{"compound": "InBi", "space_group": "P-6m2", "method": "DFT-r2SCAN", "remark": "doubtful: the cell may not be fully relaxed", "cell length a [angstrom]": 3.396, "average nearest-neighbor distance [angstrom]": 3.396, "min. In–1NN distance [angstrom]": 3.396, "first-shell In bond distance (max.) [angstrom]": 3.568}
{"compound": "V5Ir", "space_group": "Cmmm", "method": "DFT-r2SCAN", "cell length a [angstrom]": 4.302, "cell parameter along the b axis [angstrom]": 12.53, "c-axis length [angstrom]": 2.958, "density ρ [g cm⁻³]": 9.309, "average nearest-neighbor distance [angstrom]": 2.543, "min. V–1NN distance [angstrom]": 2.527}
{"compound": "MnCoNi6", "space_group": "Pmm2", "system": "+0.75% uniaxial strain along [001]", "method": "DFT-PBEsol", "cell length a [angstrom]": 4.004, "cell parameter along the b axis [angstrom]": 4.920, "c-axis length [angstrom]": 4.321, "density ρ [g cm⁻³]": 9.092, "average nearest-neighbor distance [angstrom]": 2.435, "min. Co–1NN distance [angstrom]": 2.445}
{"compound": "Mn3Ge", "space_group": "Pm-3m, cubic", "method": "DFT-PBEsol", "cell length a [angstrom]": 3.593, "density ρ [g cm⁻³]": 8.500, "average nearest-neighbor distance [angstrom]": 2.541, "min. Ge–1NN distance [angstrom]": 2.541, "first-shell Ge bond distance (max.) [angstrom]": 2.541}